| Compound | System | Method | Remark | Marcus capture barrier (electron capture at charge +1) [eV] | Marcus capture barrier (hole capture at charge 0) [eV] |
|---|---|---|---|---|---|
| β-silicon carbide | Fe$_{\mathrm{Si}}$ defect, spin magnetic moments of 3 and 4 μB in charge states +1 and 0, respectively | HSE06 | such barriers missed their lab check, and real ones can be far lower | 1.67 | 0.06 |